Computed values

Q: What does r2SCAN with spin–orbit coupling give for CsBaLaCl6 in No. 163?
A: The valence-band spin splitting is 0.00 meV, the valence-band spin-splitting constant is 0.00 eV Å, the conduction-band spin splitting is 0.00 meV and the SOC-induced spin-splitting parameter α (conduction band) is 0.00 eV Å.

Q: What does r2SCAN give for Ir2AuGa2 in No. 127?
A: The bare conduction-electron plasma energy E_p is 4.89 eV, the smallest principal Drude plasma energy ħω_p is 4.66 eV, the lowest bulk plasmon energy is 16.77 eV, the localized surface plasmon resonance quality factor −ε_1/ε_2 at 633 nm is 0.24, the opaque-surface solar absorptance α_sol is 41 % and the visible light transmittance of a 10 nm film is 29 %.

Q: What does r2SCAN give for Sm2Co5Ga2 in No. 166?
A: The total magnetization excluding 4f moments is 2.48 μB per formula unit, the non-4f contribution to the magnetisation is 0.21 T and the percent spin polarization at the Fermi level excluding 4f moments is -32.

Q: What does r2SCAN give for Rh2Te in No. 62?
A: The ρλ along the worst axis is 78.4 ×10⁻¹⁶ Ω m².

Q: What does r2SCAN+U give for Sr2CoO4 in No. 139?
A: The DOS at the Fermi level is 0.092 per eV per atom.

Task: estimate the r2SCAN+rVV10 result for La2RhTe in R-3m.
Answer: average QTAIM charge of La 1.48 e, average QTAIM charge of Rh -1.69 e and average QTAIM charge of Te -1.26 e

Task: estimate the r2SCAN+rVV10 shifted to the HSE06 gap result for Ag2GaAsSe4 in No. 82.
Answer: theoretical optical absorption onset relative to E_g 0.32 eV, photon energy hν at the 10 per micron onset of direct absorption 1.87 eV, direct-transition absorption coefficient α(589 nm) 29 per μm and η_max of an ideal 0.5 μm thick solar cell (direct transitions only) 22.0 %

Q: What does r2SCAN give for NiIrCu2 in No. 12?
A: The average QTAIM charge of Ni is 0.11 e, the average QTAIM charge of Ir is -0.48 e and the average QTAIM charge of Cu is 0.19 e.

Q: What does r2SCAN give for BaAg2In10 in Fmmm?
A: The ρλ along the worst axis is 20.4 ×10⁻¹⁶ Ω m².

Task: estimate the r2SCAN+rVV10 result for Li3PmTm2Te6 in No. 12.
Answer: E_form -1.51 eV per atom

Task: estimate the r2SCAN result for WMn2P12 in No. 15.
Answer: hole effective mass along [010] 0.77 m₀, hole mass 23° off the c-axis 0.99 m₀ and hole effective mass m_h* at 23° from the (100) normal 2.8 m₀

Q: What does r2SCAN give for Mg3Zn2Ga9 in No. 71?
A: The Zn-3d N(E_F) per eV per Zn atom is 0.015, the Ga-4s N(E_F) per eV per Ga atom is 0.11 and the Ga-4p N(E_F) per eV per Ga atom is 0.28.

Q: What does r2SCAN give for ThCr2Si2-type SrCo2P2 in No. 139?
A: The closest Co–P contact distance is 2.19 Å and the closest Sr–P contact distance is 3.21 Å.

Q: What does r2SCAN+rVV10 give for RbGd2CuTe4 in Cmcm?
A: The E_form is -1.35 eV per atom.

Q: What does r2SCAN+rVV10 give for C30H40Br2O2S2 in No. 2?
A: The atomic volume is 9.2 Å^3/atom.

Q: What does r2SCAN give for Cs4Au7Sn2 in No. 166?
A: The wavelength of the reflectance dip is 620 nm and the reflectance at the dip is 29 %.

Q: What does r2SCAN+rVV10 give for C13H13BrCuN2O2 in No. 2?
A: The ΔE to next VB (same spin) is 0.13 eV.

Task: estimate the r2SCAN+rVV10 result for C6H3Br3O2 in No. 19.
Answer: E_form -0.21 eV per atom

Task: estimate the r2SCAN result for La3Ni2B2N3 in No. 139.
Answer: elastic constant C11 240 GPa, elastic constant C12 97.3 GPa, elastic constant C13 112 GPa, elastic constant C33 254 GPa, elastic constant C44 70.8 GPa and elastic constant C66 78.9 GPa

Q: What does r2SCAN give for ScHfPd3 in No. 12?
A: The absolute value of the nuclear quadrupole coupling constant of hafnium is 483 MHz and the maximum hafnium nuclear quadrupole resonance (NQR) frequency is 103 MHz.

Task: estimate the r2SCAN result for CoAs2 in No. 61.
Answer: m_h* along c 0.60 m₀, m*_h,a 0.86 m₀ and hole effective mass along [010] 1.4 m₀

Q: What does r2SCAN+rVV10 give for Ba3NSe in No. 15?
A: The elastic constant C11 is 48.6 GPa, the elastic constant C12 is 21.6 GPa, the elastic constant C13 is 16.0 GPa, the elastic constant C22 is 41.6 GPa, the elastic constant C23 is 17.8 GPa and the elastic constant C33 is 29.5 GPa.

Task: estimate the r2SCAN result for Sr3LaPt8 in No. 160.
Answer: atomic volume 19.9 Å^3/atom

Task: estimate the r2SCAN result for YZn11Al in C2/m.
Answer: elastic constant C46 0.1 GPa